Calculated properties

Within rev-vdW-DF2, the band of the symmetric C-H stretch of CH3 bonded to Si (3 modes per cell) at the reacting site before the step O-SiMe3* + Al2Me6 → O-Al2Me5* + SiMe4 (earlier: SiMe3(NMe2) binds at O-H and loses NMe2 as HNMe2) on α-cristobalite SiO2(101) with 4.9 single silanols per nm² (1.6 nm² cell) (remark: such values missed their lab check in r2SCAN+rVV10) is found to have a harmonic wavenumber (intensity-weighted mean) of 2931 cm-1.
Within r2SCAN, Zn on Si's site next to Zn on Si's site in diamond cubic Si (Fd-3m) (in its lowest form at each charge) (remark: the spin is unsure) is found to have a lowest principal value of the elastic dipole (positive if it expands the crystal) (charge 0) of -3.2 eV, a middle principal value of the elastic dipole (positive if it expands the crystal) (charge 0) of 5.8 eV and a highest principal value of the elastic dipole (positive if it expands the crystal) (charge 0) of 5.8 eV.